Computed values

SrCr5Se8 (Cm); DFT (r2SCAN); elastic stiffness constant C11 75.7 GPa; elastic stiffness constant C12 30.7 GPa; elastic stiffness constant C13 42.8 GPa; elastic stiffness constant C22 123 GPa; elastic stiffness constant C23 37.0 GPa; elastic stiffness constant C33 98.3 GPa
orthorhombic Pt5Co (No. 38); DFT (r2SCAN); elastic stiffness constant C44 95.6 GPa; elastic stiffness constant C55 -0.7 GPa; elastic stiffness constant C66 76.0 GPa
rhombohedral IrBa3KO6 (No. 167); DFT (r2SCAN); elastic stiffness constant C11 135 GPa; elastic stiffness constant C12 63.6 GPa; elastic stiffness constant C13 47.6 GPa; elastic stiffness constant C33 137 GPa; elastic stiffness constant C44 39.5 GPa; elastic stiffness constant C14 -3.2 GPa
tetragonal MnMoSrP2 (No. 119); DFT (r2SCAN); elastic stiffness constant C11 140 GPa; elastic stiffness constant C12 72.4 GPa; elastic stiffness constant C13 48.6 GPa; elastic stiffness constant C33 98.6 GPa; elastic stiffness constant C44 29.2 GPa; elastic stiffness constant C66 73.2 GPa
YPd5Si (P4/mmm); DFT (r2SCAN); elastic stiffness constant C11 221 GPa; elastic stiffness constant C12 144 GPa; elastic stiffness constant C13 104 GPa; elastic stiffness constant C33 243 GPa; elastic stiffness constant C44 54.0 GPa; elastic stiffness constant C66 95.0 GPa
triclinic C12H24CuN10O8 (No. 2); r²SCAN+rVV10; elastic stiffness constant C24 22.1 GPa; elastic stiffness constant C25 1.8 GPa; elastic stiffness constant C26 0.7 GPa; elastic stiffness constant C34 26.2 GPa; elastic stiffness constant C35 3.0 GPa; elastic stiffness constant C36 0.9 GPa
trigonal V2ZrBaO8 (No. 164); DFT (r2SCAN); elastic stiffness constant C11 132 GPa; elastic stiffness constant C12 67.1 GPa; elastic stiffness constant C13 37.6 GPa; elastic stiffness constant C33 98.2 GPa; elastic stiffness constant C44 27.5 GPa; elastic stiffness constant C14 11.4 GPa
trigonal ordered Zr0.5Ti0.5Cr2 (No. 164); DFT (r2SCAN); elastic stiffness constant C11 195 GPa; elastic stiffness constant C12 80.5 GPa; elastic stiffness constant C13 80.7 GPa; elastic stiffness constant C33 207 GPa; elastic stiffness constant C44 45.8 GPa; elastic stiffness constant C14 0.8 GPa
orthorhombic FeTa3N (No. 63); DFT (r2SCAN); elastic stiffness constant C11 384 GPa; elastic stiffness constant C12 206 GPa; elastic stiffness constant C13 158 GPa; elastic stiffness constant C22 349 GPa; elastic stiffness constant C23 174 GPa; elastic stiffness constant C33 479 GPa
monoclinic ordered VGa0.25Al0.75 (No. 12); DFT (r2SCAN); elastic stiffness constant C46 15.0 GPa
rhombohedral Cu2NiMg4 (No. 166); DFT (r2SCAN); elastic stiffness constant C11 110 GPa; elastic stiffness constant C12 55.7 GPa; elastic stiffness constant C13 41.3 GPa; elastic stiffness constant C33 100 GPa; elastic stiffness constant C44 33.4 GPa; elastic stiffness constant C14 -3.7 GPa
rhombohedral MgY3N (No. 167); DFT (r2SCAN); elastic stiffness constant C11 144 GPa; elastic stiffness constant C12 37.6 GPa; elastic stiffness constant C13 34.7 GPa; elastic stiffness constant C33 150 GPa; elastic stiffness constant C44 49.2 GPa; elastic stiffness constant C14 8.1 GPa
CoSeO3·H2O (P21/c); r²SCAN+U+rVV10; elastic stiffness constant C44 15.0 GPa; elastic stiffness constant C55 15.6 GPa; elastic stiffness constant C66 25.2 GPa; elastic stiffness constant C15 -0.2 GPa; elastic stiffness constant C25 3.0 GPa; elastic stiffness constant C35 -3.0 GPa
La7NiRh4 (Cm); DFT (r2SCAN); elastic stiffness constant C46 1.4 GPa
rhombohedral ScMn3Ba4O12 (No. 166); r²SCAN+U; elastic stiffness constant C11 225 GPa; elastic stiffness constant C12 77.7 GPa; elastic stiffness constant C13 66.4 GPa; elastic stiffness constant C33 259 GPa; elastic stiffness constant C44 43.9 GPa; elastic stiffness constant C14 -2.4 GPa
orthorhombic Pd3Ta2Se8 (No. 55); DFT (r2SCAN); elastic stiffness constant C11 28.4 GPa; elastic stiffness constant C12 12.6 GPa; elastic stiffness constant C13 8.4 GPa; elastic stiffness constant C22 43.1 GPa; elastic stiffness constant C23 10.8 GPa; elastic stiffness constant C33 120 GPa
monoclinic MoBiO4F (No. 12); DFT (r2SCAN); elastic stiffness constant C11 58.6 GPa; elastic stiffness constant C12 21.4 GPa; elastic stiffness constant C13 38.4 GPa; elastic stiffness constant C22 151 GPa; elastic stiffness constant C23 17.5 GPa; elastic stiffness constant C33 83.0 GPa
Sn3Te2Se (C2/c); r²SCAN+rVV10; elastic stiffness constant C44 48.1 GPa; elastic stiffness constant C55 48.6 GPa; elastic stiffness constant C66 30.9 GPa; elastic stiffness constant C15 -23.5 GPa; elastic stiffness constant C25 23.5 GPa; elastic stiffness constant C35 -0.8 GPa
monoclinic La3Si2O7Cl3 (No. 4); DFT (r2SCAN); elastic stiffness constant C44 47.0 GPa; elastic stiffness constant C55 48.2 GPa; elastic stiffness constant C66 40.5 GPa; elastic stiffness constant C15 2.5 GPa; elastic stiffness constant C25 -3.4 GPa; elastic stiffness constant C35 -1.3 GPa
Ni2PtTe6 (C2/m); r²SCAN+rVV10; elastic stiffness constant C44 54.9 GPa; elastic stiffness constant C55 37.3 GPa; elastic stiffness constant C66 19.4 GPa; elastic stiffness constant C15 22.6 GPa; elastic stiffness constant C25 3.2 GPa; elastic stiffness constant C35 25.7 GPa
monoclinic Ru2CoSr6O12 (No. 12); r²SCAN+U; elastic stiffness constant C46 0.1 GPa
SrGa2Se2S2 (Cccm); r²SCAN+rVV10; elastic stiffness constant C11 112 GPa; elastic stiffness constant C12 20.4 GPa; elastic stiffness constant C13 21.7 GPa; elastic stiffness constant C22 63.8 GPa; elastic stiffness constant C23 19.3 GPa; elastic stiffness constant C33 65.1 GPa
Mg4Pd2InGa (P-6m2); DFT (r2SCAN); elastic stiffness constant C11 141 GPa; elastic stiffness constant C12 80.6 GPa; elastic stiffness constant C13 40.0 GPa; elastic stiffness constant C33 111 GPa; elastic stiffness constant C44 34.0 GPa
monoclinic Mn3WSc2 (No. 12); DFT (r2SCAN); elastic stiffness constant C46 10.3 GPa